DFT results

* isolated neutral He–Sc atom pair, lowest electronic state found, spin-unrestricted: scalar-relativistic LDA (remark: unlike r2SCAN's) number of excess majority-spin electrons at a distance of 0.7 Å 1
* isolated neutral Zr–Ta atom pair, lowest electronic state found, spin-unrestricted: scalar-relativistic LDA (remark: unlike r2SCAN's) number of excess majority-spin electrons at a distance of 1.8 Å 3, number of excess majority-spin electrons at a distance of 2 Å 3
* an isolated pair of neutral O and K atoms, lowest electronic state found, spin-unrestricted: scalar-relativistic ωB97M-V (remark: unlike r2SCAN's) number of excess majority-spin electrons at a distance of 0.15 Å 1, number of excess majority-spin electrons at a distance of 0.2 Å 1, number of excess majority-spin electrons at a distance of 0.25 Å 1, number of excess majority-spin electrons at a distance of 0.3 Å 1
* isolated neutral Ga–W atom pair, lowest electronic state found, spin-unrestricted: scalar-relativistic r2SCAN number of excess majority-spin electrons at a distance of 1.4 Å 3, number of excess majority-spin electrons at a distance of 1.5 Å 3, number of excess majority-spin electrons at a distance of 1.6 Å 3, number of excess majority-spin electrons at a distance of 1.8 Å 5, number of excess majority-spin electrons at a distance of 2 Å 5, number of excess majority-spin electrons at a distance of 2.4 Å 5
* isolated neutral He–Fe atom pair, lowest electronic state found, spin-unrestricted: scalar-relativistic r2SCAN number of excess majority-spin electrons at a distance of 0.6 Å 2, number of excess majority-spin electrons at a distance of 0.8 Å 2, number of excess majority-spin electrons at a distance of 0.9 Å 2, number of excess majority-spin electrons at a distance of 1 Å 2, number of excess majority-spin electrons at a distance of 1.3 Å 4, number of excess majority-spin electrons at a distance of 1.4 Å 4
* isolated neutral I–Hf atom pair, lowest electronic state found, spin-unrestricted: scalar-relativistic MP2 (remark: unlike r2SCAN's) number of excess majority-spin electrons at a distance of 1.6 Å 1
* an isolated pair of neutral B and Co atoms, lowest electronic state found, spin-unrestricted: scalar-relativistic r2SCAN number of excess majority-spin electrons at a distance of 0.35 Å 0.00, number of excess majority-spin electrons at a distance of 0.4 Å 2, number of excess majority-spin electrons at a distance of 0.45 Å 2, number of excess majority-spin electrons at a distance of 0.5 Å 2, number of excess majority-spin electrons at a distance of 0.6 Å 2, number of excess majority-spin electrons at a distance of 0.8 Å 0.00
* isolated neutral Cu–La atom pair, lowest electronic state found, spin-unrestricted: scalar-relativistic r2SCAN number of excess majority-spin electrons at a distance of 0.45 Å 4, number of excess majority-spin electrons at a distance of 0.5 Å 4, number of excess majority-spin electrons at a distance of 0.6 Å 4, number of excess majority-spin electrons at a distance of 0.7 Å 2, number of excess majority-spin electrons at a distance of 0.8 Å 2, number of excess majority-spin electrons at a distance of 0.9 Å 2
* an isolated pair of neutral Li and Pb atoms, lowest electronic state found, spin-unrestricted: scalar-relativistic ωB97M-V (remark: unlike r2SCAN's) number of excess majority-spin electrons at a distance of 1.5 Å 1
* isolated neutral O–Ga atom pair, lowest electronic state found, spin-unrestricted: scalar-relativistic r2SCAN number of excess majority-spin electrons at a distance of 0.9 Å 1, number of excess majority-spin electrons at a distance of 1 Å 1, number of excess majority-spin electrons at a distance of 1.1 Å 1, number of excess majority-spin electrons at a distance of 1.2 Å 1, number of excess majority-spin electrons at a distance of 1.3 Å 1, number of excess majority-spin electrons at a distance of 1.4 Å 1
* isolated neutral C–Lu atom pair, lowest electronic state found, spin-unrestricted: scalar-relativistic MP2 (remark: unlike r2SCAN's) number of excess majority-spin electrons at a distance of 0.25 Å 3
* isolated neutral Zn–Pt atom pair, lowest electronic state found, spin-unrestricted: scalar-relativistic r2SCAN number of excess majority-spin electrons at a distance of 0.8 Å 0.00, number of excess majority-spin electrons at a distance of 0.9 Å 0.00, number of excess majority-spin electrons at a distance of 1 Å 0.00, number of excess majority-spin electrons at a distance of 1.1 Å 0.00, number of excess majority-spin electrons at a distance of 1.2 Å 0.00, number of excess majority-spin electrons at a distance of 1.3 Å 0.00
* isolated neutral Ar–Ba atom pair, lowest electronic state found, spin-unrestricted: scalar-relativistic ωB97M-V (remark: unlike r2SCAN's) number of excess majority-spin electrons at a distance of 1 Å 0.00, number of excess majority-spin electrons at a distance of 1.2 Å 2, number of excess majority-spin electrons at a distance of 1.3 Å 2, number of excess majority-spin electrons at a distance of 1.5 Å 0.00
* an isolated pair of neutral Sr and Cd atoms, lowest electronic state found, spin-unrestricted: scalar-relativistic r2SCAN number of excess majority-spin electrons at a distance of 0.3 Å 2, number of excess majority-spin electrons at a distance of 0.35 Å 2, number of excess majority-spin electrons at a distance of 0.45 Å 4, number of excess majority-spin electrons at a distance of 0.5 Å 2, number of excess majority-spin electrons at a distance of 0.6 Å 4, number of excess majority-spin electrons at a distance of 0.7 Å 2
* an isolated pair of neutral In and Re atoms, lowest electronic state found, spin-unrestricted: scalar-relativistic LDA (remark: unlike r2SCAN's) number of excess majority-spin electrons at a distance of 0.9 Å 0.00, number of excess majority-spin electrons at a distance of 1.2 Å 0.00
* isolated neutral He–Tl atom pair, lowest electronic state found, spin-unrestricted: scalar-relativistic ωB97M-V (remark: unlike r2SCAN's) number of excess majority-spin electrons at a distance of 0.4 Å 1, number of excess majority-spin electrons at a distance of 0.45 Å 1, number of excess majority-spin electrons at a distance of 0.5 Å 1, number of excess majority-spin electrons at a distance of 0.6 Å 1
* isolated neutral Rh–Pb atom pair, lowest electronic state found, spin-unrestricted: scalar-relativistic LDA (remark: unlike r2SCAN's) number of excess majority-spin electrons at a distance of 1.3 Å 1
* isolated neutral Li–Cs atom pair, lowest electronic state found, spin-unrestricted: scalar-relativistic MP2 (remark: unlike r2SCAN's) number of excess majority-spin electrons at a distance of 1.6 Å 0.00, number of excess majority-spin electrons at a distance of 1.8 Å 0.00
* an isolated pair of neutral Ag and Tl atoms, lowest electronic state found, spin-unrestricted: scalar-relativistic MP2 (remark: unlike r2SCAN's) number of excess majority-spin electrons at a distance of 1.6 Å 0.00
* an isolated pair of neutral Rb and In atoms, lowest electronic state found, spin-unrestricted: scalar-relativistic Hartree-Fock (remark: unlike r2SCAN's) number of excess majority-spin electrons at a distance of 0.5 Å 2
* isolated neutral Na–Re atom pair, lowest electronic state found, spin-unrestricted: scalar-relativistic CCSD(T) (remark: unlike r2SCAN's) number of excess majority-spin electrons at a distance of 2.6 Å 6
* isolated neutral Be–Au atom pair, lowest electronic state found, spin-unrestricted: scalar-relativistic LDA (remark: unlike r2SCAN's) number of excess majority-spin electrons at a distance of 0.25 Å 1
* isolated neutral Ca–Pd atom pair, lowest electronic state found, spin-unrestricted: scalar-relativistic ωB97M-V (remark: unlike r2SCAN's) number of excess majority-spin electrons at a distance of 0.4 Å 2, number of excess majority-spin electrons at a distance of 0.45 Å 2
* isolated neutral Kr–Kr atom pair, lowest electronic state found, spin-unrestricted: scalar-relativistic r2SCAN number of excess majority-spin electrons at a distance of 1.4 Å 0.00, number of excess majority-spin electrons at a distance of 1.5 Å 2, number of excess majority-spin electrons at a distance of 1.6 Å 0.00, number of excess majority-spin electrons at a distance of 1.8 Å 0.00, number of excess majority-spin electrons at a distance of 2 Å 0.00, number of excess majority-spin electrons at a distance of 2.2 Å 0.00
* isolated neutral Tc–In atom pair, lowest electronic state found, spin-unrestricted: scalar-relativistic Hartree-Fock (remark: unlike r2SCAN's) number of excess majority-spin electrons at a distance of 1.6 Å 4
* isolated neutral S–Tc atom pair, lowest electronic state found, spin-unrestricted: scalar-relativistic PBE0 (remark: unlike r2SCAN's) number of excess majority-spin electrons at a distance of 1.6 Å 1
* an isolated pair of neutral O and W atoms, lowest electronic state found, spin-unrestricted: scalar-relativistic r2SCAN number of excess majority-spin electrons at a distance of 0.5 Å 0.00, number of excess majority-spin electrons at a distance of 0.6 Å 0.00, number of excess majority-spin electrons at a distance of 0.7 Å 0.00, number of excess majority-spin electrons at a distance of 0.8 Å 2, number of excess majority-spin electrons at a distance of 0.9 Å 2
* isolated neutral Kr–Cd atom pair, lowest electronic state found, spin-unrestricted: scalar-relativistic r2SCAN number of excess majority-spin electrons at a distance of 3.5 Å 0.00
* isolated neutral La–Tl atom pair, lowest electronic state found, spin-unrestricted: scalar-relativistic r2SCAN (remark: spin-contaminated, so the true ground state's may differ) number of excess majority-spin electrons at a distance of 1 Å 0.00
* isolated neutral C–Ag atom pair, lowest electronic state found, spin-unrestricted: scalar-relativistic r2SCAN number of excess majority-spin electrons at a distance of 1.6 Å 3, number of excess majority-spin electrons at a distance of 1.8 Å 3
* isolated neutral Ga–Y atom pair, lowest electronic state found, spin-unrestricted: scalar-relativistic MP2 (remark: unlike r2SCAN's) number of excess majority-spin electrons at a distance of 0.9 Å 0.00
* isolated neutral B–Au atom pair, lowest electronic state found, spin-unrestricted: scalar-relativistic r2SCAN number of excess majority-spin electrons at a distance of 1.1 Å 0.00, number of excess majority-spin electrons at a distance of 1.2 Å 0.00, number of excess majority-spin electrons at a distance of 1.3 Å 0.00, number of excess majority-spin electrons at a distance of 1.4 Å 0.00, number of excess majority-spin electrons at a distance of 1.5 Å 0.00, number of excess majority-spin electrons at a distance of 1.6 Å 0.00